First-principles data

formula; symmetry; method; result
HF; Cmcm; r2SCAN + SOC; "energy separation of the spin-split valence bands 0.00 meV; valence-band spin-splitting constant 0.00 eV Å; conduction-band spin splitting 0.00 meV; SOC-induced spin-splitting parameter α (conduction band) 0.00 eV Å"
monoclinic C₂₂H₁₂S; P2₁; r2SCAN + SOC; "energy separation of the spin-split valence bands 0.00 meV; conduction-band spin splitting 0.00 meV"
cubic Ba₂MgUO₆; Fm-3m; r2SCAN + SOC; "energy separation of the spin-split valence bands 0.00 meV; valence-band spin-splitting constant 0.00 eV Å; conduction-band spin splitting 0.00 meV; SOC-induced spin-splitting parameter α (conduction band) 0.00 eV Å"
MgGaAlO4; P4122; r2SCAN + SOC; "energy separation of the spin-split valence bands 0.00 meV; conduction-band spin splitting 0.00 meV"
Cs3SrCd2Br9; P-3m1; r2SCAN + SOC; "energy separation of the spin-split valence bands 0.00 meV; valence-band spin-splitting constant 0.00 eV Å; conduction-band spin splitting 0.00 meV; SOC-induced spin-splitting parameter α (conduction band) 0.00 eV Å"
monoclinic C₁₀H₁₇BN₄O₅; P2₁; r2SCAN + SOC; "energy separation of the spin-split valence bands 0.00 meV; conduction-band spin splitting 0.00 meV"
triclinic C₁₈H₁₆N₂; P-1; r2SCAN + SOC; "energy separation of the spin-split valence bands 0.00 meV; valence-band spin-splitting constant 0.00 eV Å; conduction-band spin splitting 0.00 meV; SOC-induced spin-splitting parameter α (conduction band) 0.00 eV Å"
monoclinic Na₄TcN₃; Cc; r2SCAN + SOC; "energy separation of the spin-split valence bands 4 meV; conduction-band spin splitting 17 meV; SOC-induced spin-splitting parameter α (conduction band) 0.13 eV Å"
orthorhombic Ag₃SbCl₈; C222; r2SCAN + SOC; "energy separation of the spin-split valence bands 0.00 meV; conduction-band spin splitting 0.00 meV"
hexagonal Cs₃AuO; P6₃/mmc; r2SCAN + SOC; "energy separation of the spin-split valence bands 0.00 meV; valence-band spin-splitting constant 0.00 eV Å; conduction-band spin splitting 0.00 meV; SOC-induced spin-splitting parameter α (conduction band) 0.00 eV Å"
tetragonal AgGeBO₄; I-4; r2SCAN + SOC; "energy separation of the spin-split valence bands 69 meV; conduction-band spin splitting 0.00 meV"
cubic LiTl₂AlF₆; Fm-3m; r2SCAN + SOC; "energy separation of the spin-split valence bands 0.00 meV; valence-band spin-splitting constant 0.00 eV Å; conduction-band spin splitting 0.00 meV; SOC-induced spin-splitting parameter α (conduction band) 0.00 eV Å"
cubic K₈SnSb₄; Fd-3m; r2SCAN + SOC; "energy separation of the spin-split valence bands 0.00 meV; valence-band spin-splitting constant 0.00 eV Å; conduction-band spin splitting 0.00 meV; SOC-induced spin-splitting parameter α (conduction band) 0.00 eV Å"
rhombohedral Rb₂K₂ZnP₂; R-3m; r2SCAN + SOC; "energy separation of the spin-split valence bands 0.00 meV; valence-band spin-splitting constant 0.00 eV Å; conduction-band spin splitting 0.00 meV; SOC-induced spin-splitting parameter α (conduction band) 0.00 eV Å"
tetragonal NaCu₂PSe₄; I-42m; r2SCAN + SOC; "energy separation of the spin-split valence bands 4 meV; valence-band spin-splitting constant 0.12 eV Å; conduction-band spin splitting 0.00 meV"
monoclinic Ba₂GeO₄; P2₁/c; r2SCAN + SOC; "energy separation of the spin-split valence bands 0.00 meV; valence-band spin-splitting constant 0.00 eV Å; conduction-band spin splitting 0.00 meV; SOC-induced spin-splitting parameter α (conduction band) 0.00 eV Å"
rhombohedral BaSeF₆; R-3m; r2SCAN + SOC; "energy separation of the spin-split valence bands 0.00 meV; valence-band spin-splitting constant 0.00 eV Å; conduction-band spin splitting 0.00 meV; SOC-induced spin-splitting parameter α (conduction band) 0.00 eV Å"
C22H10Cl4N2; P-1; r2SCAN + SOC; "energy separation of the spin-split valence bands 0.00 meV; valence-band spin-splitting constant 0.00 eV Å; conduction-band spin splitting 0.00 meV; SOC-induced spin-splitting parameter α (conduction band) 0.00 eV Å"
C22H18N4O2S2; P-1; r2SCAN + SOC; "energy separation of the spin-split valence bands 0.00 meV; valence-band spin-splitting constant 0.00 eV Å; conduction-band spin splitting 0.00 meV; SOC-induced spin-splitting parameter α (conduction band) 0.00 eV Å"
C16H16O5; P21; r2SCAN + SOC; "energy separation of the spin-split valence bands 0.00 meV; conduction-band spin splitting 0.00 meV"
MgGa2SnO6; R3; r2SCAN + SOC; "energy separation of the spin-split valence bands 8 meV; conduction-band spin splitting 0.00 meV"
monoclinic ordered Rb₀.₅K₁.₅InBr₃; C2/m; r2SCAN + SOC; "energy separation of the spin-split valence bands 0.00 meV; valence-band spin-splitting constant 0.00 eV Å; conduction-band spin splitting 0.00 meV; SOC-induced spin-splitting parameter α (conduction band) 0.00 eV Å"
triclinic C₁₁H₁₂O₄; P-1; r2SCAN + SOC; "energy separation of the spin-split valence bands 0.00 meV; valence-band spin-splitting constant 0.00 eV Å; conduction-band spin splitting 0.00 meV; SOC-induced spin-splitting parameter α (conduction band) 0.00 eV Å"
orthorhombic SrY₂TiN₄; Cmcm; r2SCAN + SOC; "energy separation of the spin-split valence bands 0.00 meV; valence-band spin-splitting constant 0.00 eV Å; conduction-band spin splitting 0.00 meV; SOC-induced spin-splitting parameter α (conduction band) 0.00 eV Å"